Computed values

According to PBE, bismoclite (BiClO) has a formation enthalpy of -1.27 eV per atom. In experiments on BiClO (P4/nmm), the formation enthalpy is -365.3 kJ/mol (E0_1 type, 298 K).

At the r2SCAN level, SiGe (P63/mmc) (remark: doubtful: it includes the strain energy of another functional's geometry) shows a formation enthalpy of 0.47 eV per atom.

At the MACE-MPA-0 (machine-learned potential) level, tetragonal CdPd₂Ti (P4/mmm) shows a formation enthalpy of -0.52 eV per atom.

According to r2SCAN, chalcopyrite As₂SnZn (remark: doubtful: it includes the strain energy of another functional's geometry) has a formation enthalpy of -0.27 eV per atom. Experiment gives it a formation enthalpy of -58.6 kJ/mol, or -0.152 eV/atom.

At the PBE+U level, Ruddlesden-Popper Al₂Gd₂O₇Sr shows a formation enthalpy of -3.61 eV per atom.

At the PBE level, VSi3 (Pm-3n) (remark: doubtful: it includes the strain energy of another functional's geometry) shows a formation enthalpy of 0.04 eV per atom.

At the MACE-MPA-0+D3(BJ) (machine-learned potential) level, perovskite CdO₃Sn shows a formation enthalpy of -1.66 eV per atom.

At the PET-OMat-S (machine-learned potential) level, hexagonal B₃InN₄ (P6̄m2) (remark: doubtful: it includes the strain energy of another functional's geometry) shows a formation enthalpy of 0.80 eV per atom.

According to LDA, orthorhombic CrO₄V (remark: doubtful: it includes the strain energy of another functional's geometry) has a formation enthalpy of -2.42 eV per atom.

At the PET-OMat-S+D3(BJ) (machine-learned potential) level, CdHgI4 (P-4m2) shows a formation enthalpy of -0.71 eV per atom.

At the MACE-MPA-0 (machine-learned potential) level, PtCo (C2/m) shows a formation enthalpy of -0.07 eV per atom. In the lab, PtCo (P4/mmm) shows a formation enthalpy of -26.8 kJ/mol (ordered).

At the r2SCAN level, monoclinic Pb₄SSeTe₂ (Pm) shows a formation enthalpy of -0.52 eV per atom.

At the PET-MAD-S 1.6 (machine-learned potential) level, rhombohedral C₅MoSi₂Ti₂ (R3m) shows a formation enthalpy of -0.13 eV per atom.

At the optB88-vdW level, InGaAlAs3 (P3m1) shows a formation enthalpy of -0.36 eV per atom.

According to PBE, trigonal GaN₂Sb (P3m1) has a formation enthalpy of 0.26 eV per atom.

At the PET-OMat-S (machine-learned potential) level, monoclinic Al₂B₂N₃P (Cm) shows a formation enthalpy of -0.55 eV per atom.